{"compound": "Mg5Se6Zn", "space_group": "P4/mmm, #123", "method": "PBE+D3", "volume [Å³ per atom]": 20}